Computed values

Compound, Space group, Functional, Result, experimental value
YZn4Al4P8, P-3m1, r²SCAN, density 3.47 g/cm³; cohesive energy 3.69 eV/atom; states at Fermi level 0.142 per eV per atom, -
Ba2TaO4, I4/mmm, r²SCAN, density 7.70 g/cm³; cohesive energy 6.39 eV/atom; states at Fermi level 0.29 per eV per atom, -
NaNbO2F2, P21/c, r²SCAN+rVV10, density 3.97 g/cm³; energy above competing phases -19 meV/atom; cohesive energy 5.68 eV/atom, -
Cs2InBiH2, Imm2, r²SCAN, density 5.11 g/cm³; energy above competing phases -35 meV/atom; cohesive energy 2.17 eV/atom, -
IrAsSe, P213, r²SCAN+rVV10, density 10.89 g/cm³; energy above competing phases 8 meV/atom; cohesive energy 5.07 eV/atom, "IrAsSe (pyrite type, Pa-3): density 10.97 g/cm³ (298 K, X-ray density)"
TeICl, P21/m, r²SCAN+D4, density 4.83 g/cm³; energy above competing phases 73 meV/atom, -
rock-salt yttrium monotelluride, -, r²SCAN, density 6.14 g/cm³; energy above competing phases 36 meV/atom; cohesive energy 4.71 eV/atom; states at Fermi level 0.57 per eV per atom, -
Th2BiSb, P4/mmm, r²SCAN, density 9.91 g/cm³; energy above competing phases 15 meV/atom; cohesive energy 5.09 eV/atom; states at Fermi level 0.77 per eV per atom, -
Na2CdSiO4, Pmn21, r²SCAN, density 3.83 g/cm³; energy above competing phases 16 meV/atom; cohesive energy 4.62 eV/atom, -
Bi2O3, Iba2, r²SCAN+rVV10, density 9.10 g/cm³; energy above competing phases 19 meV/atom; cohesive energy 4.05 eV/atom, "Bi2O3 (bismite, P21/c): density 9.37 g/cm³; Bi2O3 (monoclinic, P21/c): cohesive energy 3.573 eV per atom (0 K)"
RuIrBeO, P3m1, r²SCAN, density 12.61 g/cm³; energy above competing phases 103 meV/atom; cohesive energy 6.43 eV/atom; states at Fermi level 0.45 per eV per atom, -
RbMgAlF6, Imma, r²SCAN, density 3.37 g/cm³; energy above competing phases -20 meV/atom; cohesive energy 4.99 eV/atom, -